Simulation summary

With DFT (r2SCAN), we obtain for Y2Ni4AlSi3 (P-4m2) (+1.6% biaxial strain in the (001) plane) a perpendicular strain ε_⊥ along the (001) normal of -1.632 %.
With DFT (PBEsol), we obtain for monoclinic Fe₂PdPtTe₈ (#12) ((001) biaxial strain, ε = +2%) a perpendicular strain ε_⊥ along the (001) normal of -1.494 %.